Calculated properties

the reaction Ru(CH3C(CH)CHC(CH2)CH3)* → Ru* + CH3C(CH)CHC(CH2)CH3* on Ru(0001); rev-vdW-DF2; ruthenium-carbon distance in the activated complex (bond being broken) 3.18 Å; imaginary frequency of the transition state (magnitude, rigid slab) 40 1/cm; net Bader charge of the adsorbate at the transition state -0.79 e; ZPE correction to Ea,fwd -0.01 eV